Calculated properties

r2SCAN+rVV10//rev-vdW-DF2 predicts that the reaction Hf(NH)I3* → HfNI3* + H* on Hf/N-terminated HfN(100) (remark: the same calculation in rev-vdW-DF2 missed its lab check) has an activation barrier from the adsorbed reactant of 1.79 eV.
RPBE//rev-vdW-DF2 predicts that the reaction Ru(acac)* → Ru(CH3C(O)CHC(CH2)O)* + H* on Ru(10-11) (acac: acetylacetonate) (remark: close to its periodic image, so may depend on the cell's size) has an activation barrier from the adsorbed reactant of 0.31 eV.